DFT results

Q: What does DFT (PBEsol) give for the trigonal CdHgTe2(11-20) surface in P3m1 (9.2 Å slab)?
A: The average nearest-neighbor distance is 2.765 Å, the slab thickness d between the centres of the outermost atoms is 7.318 Å and the shortest interatomic distance d_min is 2.746 Å.

Task: estimate the DFT (PBEsol) result for the monoclinic W2Mo3(100) surface in C2/m (12.8 Å slab).
Answer: average nearest-neighbor distance 2.613 Å, slab thickness d between the centres of the outermost atoms 11.19 Å and shortest interatomic distance d_min 2.511 Å

Task: estimate the DFT (PBE) result for a (001) film of Ru (about 10 Å thick, with Mo for the outermost Ru).
Answer: average nearest-neighbor distance 2.685 Å, thickness between the outermost atoms 7.726 Å and distance from a substituted site to the nearest host atom in the film 2.746 Å

Task: estimate the DFT (PBEsol) result for a (001) film of SnO2 (about 8 Å thick, with Se for the outermost O).
Answer: average nearest-neighbor distance 2.158 Å, thickness between the outermost atoms 8.423 Å and distance from a substituted site to the nearest host atom in the film 2.553 Å

Task: estimate the DFT (PBE) result for the (11-20) surface of Ca2N in R-3m (5.4 Å film).
Answer: average nearest-neighbor distance 2.250 Å, slab thickness d between the centres of the outermost atoms 3.524 Å and shortest interatomic distance d_min 2.194 Å

Task: estimate the DFT (PBE) result for the monoclinic PtPdSi2(010) surface in P21/m (5.3 Å slab).
Answer: average nearest-neighbor distance 2.405 Å, slab thickness d between the centres of the outermost atoms 3.393 Å and shortest interatomic distance d_min 2.384 Å

Task: estimate the DFT (PBEsol) result for the orthorhombic HfTa2ZrNbC5(010) surface in Imm2 (9.0 Å slab).
Answer: average nearest-neighbor distance 2.171 Å, slab thickness d between the centres of the outermost atoms 6.887 Å and shortest interatomic distance d_min 2.042 Å

Q: What does DFT (PBE) give for the tetragonal BaNi2P2(100) surface in I4/mmm (5.9 Å slab)?
A: The average nearest-neighbor distance is 2.441 Å, the slab thickness d between the centres of the outermost atoms is 4.718 Å and the shortest interatomic distance d_min is 2.183 Å.